Calculated properties

According to GGA-PBEsol, PbPtO4 (I41md) has a volume of 12.4 Å^3/atom.

According to WC, NiAuIn (Imma) (uniaxially strained by -0.8% along [010]) has a volume of 18.1 Å^3/atom.